An O atom (bonded to 2 Ga and 1 Zn at 1.81 to 1.95 Å) in amorphous InGaZnO4 of low density (5.24 g/cm³) (defect-free, quenched sample 1) was studied in r²SCAN (remark: such values missed their lab check; a learned potential made the glass), where its ¹⁷O quadrupole coupling constant (C_Q) equals 5.18 MHz and its EFG asymmetry parameter η equals 0.21.

An O atom (bonded to 4 In at 2.07 to 2.33 Å) (the higher in coupling of 2 such) in amorphous oxide with a metal composition of In:Ga:Zn = 10:1:1 (defect-free, quenched sample 3) was studied in r²SCAN (remark: such values missed their lab check; a learned potential made the glass), where its ¹⁷O quadrupole coupling constant (C_Q) equals -2.61 MHz and its EFG asymmetry parameter η equals 0.81.